Within HSE06+SOC, holes in Sr4Al6CrO16 (I-4m2) is found to have a Seebeck coefficient at 300 K (doping 1e+18 per cm³) of 566 μV/K, a Seebeck coefficient at 300 K (doping 1e+19 per cm³) of 369 μV/K, a Seebeck coefficient at 300 K (doping 1e+20 per cm³) of 183 μV/K and a Seebeck coefficient at 300 K (doping 1e+21 per cm³) of 56 μV/K.
CB electrons in Ca2Ag3TaO6 (C2/m) was studied in r2SCAN+SOC, where its Seebeck coefficient at 300 K (doping 1e+18 per cm³) equals -442 μV/K, its Seebeck coefficient at 300 K (doping 1e+19 per cm³) equals -249 μV/K, its Seebeck coefficient at 300 K (doping 1e+20 per cm³) equals -91 μV/K and its Seebeck coefficient at 300 K (doping 1e+21 per cm³) equals -24 μV/K.
CB electrons in C12H21N2NaS (P-1) was studied in r2SCAN+SOC (remark: The electrons are so heavy that they may hop rather than move in bands, which the calculation assumes), where its Seebeck coefficient at 300 K (doping 1e+18 per cm³) equals -698 μV/K, its Seebeck coefficient at 300 K (doping 1e+19 per cm³) equals -500 μV/K, its Seebeck coefficient at 300 K (doping 1e+20 per cm³) equals -300 μV/K and its Seebeck coefficient at 300 K (doping 1e+21 per cm³) equals -84 μV/K.
CB electrons in BaC2S2O6F6 (C2/c) was studied in r2SCAN+SOC, where its Seebeck coefficient at 300 K (doping 1e+18 per cm³) equals -665 μV/K, its Seebeck coefficient at 300 K (doping 1e+19 per cm³) equals -467 μV/K, its Seebeck coefficient at 300 K (doping 1e+20 per cm³) equals -273 μV/K and its Seebeck coefficient at 300 K (doping 1e+21 per cm³) equals -99 μV/K.
Holes in Na2Pd(SeO4)2 (P-1) was studied in HSE06+SOC (remark: The holes are so heavy that they may hop rather than move in bands, which the calculation assumes), where its Seebeck coefficient at 300 K (doping 1e+18 per cm³) equals 797 μV/K, its Seebeck coefficient at 300 K (doping 1e+19 per cm³) equals 598 μV/K, its Seebeck coefficient at 300 K (doping 1e+20 per cm³) equals 399 μV/K and its Seebeck coefficient at 300 K (doping 1e+21 per cm³) equals 196 μV/K.
Holes in Sr3SbBO3 (P63/mmc) was studied in r2SCAN+SOC, where its Seebeck coefficient at 300 K (doping 1e+18 per cm³) equals 584 μV/K, its Seebeck coefficient at 300 K (doping 1e+19 per cm³) equals 390 μV/K, its Seebeck coefficient at 300 K (doping 1e+20 per cm³) equals 223 μV/K and its Seebeck coefficient at 300 K (doping 1e+21 per cm³) equals 123 μV/K.
Within r2SCAN+SOC, holes in K2TiHF7 (P21/m) (remark: The holes are so heavy that they may hop rather than move in bands, which the calculation assumes) is found to have a Seebeck coefficient at 300 K (doping 1e+18 per cm³) of 858 μV/K, a Seebeck coefficient at 300 K (doping 1e+19 per cm³) of 660 μV/K, a Seebeck coefficient at 300 K (doping 1e+20 per cm³) of 461 μV/K and a Seebeck coefficient at 300 K (doping 1e+21 per cm³) of 261 μV/K.
CB electrons in TiRhBi (F-43m) was studied in r2SCAN+SOC (remark: The undoped crystal's own electrons and holes change the coefficient by 10 μV/K or more up to 10¹⁸ per cm³ at 600 K and up to 10¹⁹ at 900 K, and the second set's often at heavier doping and lower temperature too. Those values, of which some even have their sign reversed, hang on the gap, and on giving electrons and holes the same relaxation time), where its Seebeck coefficient at 300 K (doping 1e+18 per cm³) equals -650 μV/K, its Seebeck coefficient at 300 K (doping 1e+19 per cm³) equals -454 μV/K, its Seebeck coefficient at 300 K (doping 1e+20 per cm³) equals -276 μV/K and its Seebeck coefficient at 300 K (doping 1e+21 per cm³) equals -159 μV/K.
Within r2SCAN+SOC, CB electrons in In2TeSe4 (I4/m) is found to have a Seebeck coefficient at 300 K (doping 1e+18 per cm³) of -429 μV/K, a Seebeck coefficient at 300 K (doping 1e+19 per cm³) of -237 μV/K, a Seebeck coefficient at 300 K (doping 1e+20 per cm³) of -85 μV/K and a Seebeck coefficient at 300 K (doping 1e+21 per cm³) of -45 μV/K.
Within HSE06+SOC, CB electrons in BaSr5Te6 (C2/m) is found to have a Seebeck coefficient at 300 K (doping 1e+18 per cm³) of -481 μV/K, a Seebeck coefficient at 300 K (doping 1e+19 per cm³) of -286 μV/K, a Seebeck coefficient at 300 K (doping 1e+20 per cm³) of -114 μV/K and a Seebeck coefficient at 300 K (doping 1e+21 per cm³) of -23 μV/K.
Within r2SCAN+SOC, holes in MoO2F2 (Pmc21) is found to have a Seebeck coefficient at 300 K (doping 1e+18 per cm³) of 640 μV/K, a Seebeck coefficient at 300 K (doping 1e+19 per cm³) of 442 μV/K, a Seebeck coefficient at 300 K (doping 1e+20 per cm³) of 244 μV/K and a Seebeck coefficient at 300 K (doping 1e+21 per cm³) of 59 μV/K.
Within r2SCAN+SOC, CB electrons in WO3 (Im-3) (remark: The undoped crystal's own electrons and holes change the coefficient by 10 μV/K or more up to 10¹⁸ per cm³ at 900 K, and the second set's often at heavier doping and lower temperature too. Those values hang on the gap, and on giving electrons and holes the same relaxation time. r2SCAN usually makes a gap too narrow. HSE06 gives these bands a gap of 1.89 eV) is found to have a Seebeck coefficient at 300 K (doping 1e+18 per cm³) of -423 μV/K, a Seebeck coefficient at 300 K (doping 1e+19 per cm³) of -235 μV/K, a Seebeck coefficient at 300 K (doping 1e+20 per cm³) of -113 μV/K and a Seebeck coefficient at 300 K (doping 1e+21 per cm³) of -45 μV/K.